DFT results

Compound  Symmetry  System  Functional  Remark  Result
the (41-54) twin boundary in WC-type TaN  -  -  RPBE  not checked against measurements; a lower structure may exist  grain boundary energy 2.909 J/m²
surface reaction MoO₂Cl₂_ads → MoO₂Cl_ads + Cl_ads on Mo(110) with 3.6 × 10¹⁴ cm⁻² of preadsorbed C₂H₅  -  slab area 1.12 × 10⁻¹⁴ cm² per cell  harmonic transition-state theory on r2SCAN+rVV10//rev-vdW-DF2  the same calculation in rev-vdW-DF2 missed its lab check on clean surfaces' barriers; it may split as it lands; no saddle, and the path may rise further; may be too fast, as any rise to the separated fragments isn't counted  log10 of the forward rate constant in s⁻¹ (200 °C) 11.1; log10 of the forward rate constant in s⁻¹ (300 °C) 11.4; log10 of the forward rate constant in s⁻¹ (400 °C) 11.7
Ru/o-HfO₂/Ru stack in short circuit ((111)-oriented Pca2_1 film, (0001)-oriented metal)  -  6 cation planes thick, hcp Ru strained to fit the film, abrupt single-domain model, polarization counted from cubic fluorite, polarized from bottom to top, with one O vacancy just above cation plane 1 from the bottom (by its place in the cubic fluorite), on a site that is fourfold in the bulk, one per 45 Å², neutral cell, planes counted from the interface that the polarization points away from  r2SCAN+rVV10  not checked against measurements  out-of-plane polar cation-anion offset in cation plane 1 -0.15 Å; out-of-plane polar cation-anion offset in cation plane 2 0.19 Å; out-of-plane polar cation-anion offset in cation plane 3 0.18 Å; out-of-plane polar cation-anion offset in cation plane 4 0.19 Å; out-of-plane polar cation-anion offset in cation plane 5 0.18 Å; out-of-plane polar cation-anion offset in cation plane 6 0.24 Å
non-crystalline SiO₂ with 4.1 surface OH groups per square nanometer  -  reaction [C4H9O3P]H* + Mo(NtBu)2(NMe2)2 → [C4H9O3P]Mo(NtBu)2(NMe2)* + HNMe2 (Mo(NtBu)2(NMe2)2 = bis(tert-butylimido)bis(dimethylamido)molybdenum) at a full inhibitor layer of butylphosphonic acid (bound by BuPO3H2 + OH* → PC4H10O3* + H2O; 3.4 per nm²), 1.45 nm² of surface per supercell  HSE06-D3(BJ)//r2SCAN+rVV10  not checked against measurements; one patch of a glass that a learned potential made; the slab has a lower form  reaction energy (from the separated reactants to the adsorbed products) -0.83 eV; reaction energy (from the separated reactants to the separated products) -0.48 eV
O-precovered (12.1 atoms/nm²) Si termination of tetragonal MoSi₂(112) with one H adatom added  -  slab area 1.24 × 10⁻¹⁴ cm² per cell  RPBE//rev-vdW-DF2  the same calculation in rev-vdW-DF2 missed its lab check on clean surfaces; the surface itself rearranges; the layer has a lower arrangement that the search missed; may include a further rebuilding of the surface  formation energy (against H2(g)) -0.30 eV; change in adsorption energy from the clean surface (positive if weaker) 0.18 eV
TiCl3 adsorbed on Al-terminated γ-TiAl(110)  -  -  detailed balance with unit sticking on r2SCAN+rVV10//rev-vdW-DF2  the same calculation in rev-vdW-DF2 missed its lab check on binding energies; the energy of spin polarization is rev-vdW-DF2's; the slab's lower magnetic state isn't used  log10 of the desorption rate constant in s⁻¹ (200 °C) -10.5; log10 of the desorption rate constant in s⁻¹ (300 °C) -5.6; log10 of the desorption rate constant in s⁻¹ (400 °C) -2.3
*SiH₂F → *SiHF + *H over Ir(211)  -  -  harmonic transition-state theory on r2SCAN+rVV10//rev-vdW-DF2  the same calculation in rev-vdW-DF2 missed its lab check on barriers; the saddle is mainly another motion than the bond's breaking  log10 of the backward rate constant in s⁻¹ (300 °C, per site at unit coverages) -1.7
3C-SiC  F-43m  Be on Si's site, charge -2, no free-carrier scattering, 1e20 defects/cm³  r2SCAN + T-matrix and Boltzmann transport  this method missed its lab check on dopants that give free carriers; the defect's scattering is probably a little low; the change in the bonds probably reaches beyond the atoms calculated  reduction of the lattice thermal conductivity at 300 K 22 %; added thermal resistivity at 300 K 0.56 m K/kW
tetragonal (P42/nmc) phase of Hf₀.₅Zr₀.₅O₂ doped with Cd on 6.25% of cation sites, with 3.12% of the O sites vacant for charge compensation  -  fully relaxed, single Hf₁₅Zr₁₅Cd₂O₆₂ SQS  HSE06 on r2SCAN+rVV10 geometries  not checked against measurements; the tetragonal cell is distorted, and is tetragonal only on average  highest filled level relative to the polar Pca21 phase's (aligned at the anions) -0.10 eV; lowest empty level relative to the polar Pca21 phase's (aligned at the anions) 0.45 eV
wurtzite GaN  P63mc  Mn on Ga's site, charge 0, spin 2, about C3v symmetry, nucleus: N with 1 Mn at 1.91 Å and 3 Ga at 1.97 to 1.98 Å, 1.91 Å from the atom with the most spin  r2SCAN on HSE06 geometries  in a test radical the isotropic part was over 25% off the all-electron value  isotropic ¹⁴N hyperfine coupling a -2.75 MHz; axial ¹⁴N hyperfine coupling b (A∥ = a + 2b) -1.58 MHz
romarchite (SnO)  -  Ru_Sn center  DD-RSH-CAM  -  distance from the Ru atom to its nearest neighbour, O (charge 0) 2.02 Å; displacement of the Ru atom from the lattice site (charge 0) 0.62 Å
the reaction CH3NCH2* → CH2NCH2* + H* on N/Ti-terminated TiN(100)  -  -  optB88-vdW//rev-vdW-DF2  the same calculation in rev-vdW-DF2 missed its lab check  activation barrier from the adsorbed reactant 0.89 eV; energy of the transition state relative to the gas-phase reactant -0.24 eV